{"formula": "L12 Cu3Ag", "case": "neutral missing copper atom (VCu), 32-atom supercell, Ag-rich conditions", "xc": "DFT (PBEsol)", "formation enthalpy [eV]": 1.01}
{"formula": "ordered Sn0.375Si0.125Ge0.5", "sg": "No. 8", "case": "neutral tin-on-silicon antisite (SnSi), 32-atom cell, μ_i = μ_i(pure element)", "xc": "DFT (PBE)", "formation enthalpy [eV]": 0.01}
{"formula": "rutile stannic oxide", "case": "neutral missing oxygen atom (VO), 24-atom supercell, Sn-rich conditions", "xc": "PET-OMAD-S (machine-learned potential)", "formation enthalpy [eV]": 1.63}
{"formula": "BiSb3Se3Te3", "case": "neutral Se vacancy (next to 1 Bi and 5 Sb) in a sheet, 20-atom cell, from the pure elements", "xc": "MACE-MPA-0 (machine-learned potential)", "formation enthalpy [eV]": 1.35}
{"formula": "YHfZr2", "sg": "No. 156", "case": "neutral native hafnium interstitial (Hf_{i}), 48-atom cell, μ_i = μ_i(pure element)", "xc": "PET-OMat-S (machine-learned potential)", "formation enthalpy [eV]": 2.77}
{"formula": "OsRuAs4", "sg": "P2/m", "case": "neutral As vacancy (next to 1 As, 2 Os and 1 Ru), 24-atom cell, from the pure elements", "xc": "DFT (PBEsol)", "remark": "doubtful: it includes the strain energy of another functional's geometry", "formation enthalpy [eV]": 3.71}
{"formula": "tsumoite (bismuth monotelluride)", "case": "neutral interstitial carbon (C_{i}), 36-atom supercell, Bi-rich conditions", "xc": "MACE-MPA-0+D3(BJ) (machine-learned potential)", "formation enthalpy [eV]": 3.80}
{"formula": "InAl3O6", "sg": "Cm", "case": "neutral Al vacancy (site 1 of 3), 30-atom cell, from the pure elements", "xc": "RPBE", "remark": "doubtful: it includes the strain energy of another functional's geometry", "formation enthalpy [eV]": 10.54}
{"formula": "ZrTiN2", "sg": "R-3m", "case": "neutral Zr vacancy, 28-atom cell, from the pure elements", "xc": "DFT (LDA)", "remark": "doubtful: it includes the strain energy of another functional's geometry", "formation enthalpy [eV]": 3.70}
{"formula": "anti-CdI2-type ditantalum carbide", "case": "neutral missing tantalum atom (VTa), 27-atom supercell, C-rich conditions", "xc": "r²SCAN+rVV10", "remark": "doubtful: it includes the strain energy of another functional's geometry", "formation enthalpy [eV]": 4.35}
{"formula": "zincblende carborundum", "case": "neutral missing silicon atom (VSi), 54-atom supercell, C-rich conditions", "xc": "PET-OMAD-S (machine-learned potential)", "formation enthalpy [eV]": 7.81}
{"formula": "ordered Sn0.25Ge0.5Si0.25O2", "sg": "No. 35", "case": "neutral missing oxygen atom (VO) (next to 1 Ge, 1 Si and 1 Sn), 24-atom cell, μ_i = μ_i(pure element)", "xc": "DFT (PBE)", "formation enthalpy [eV]": 3.66}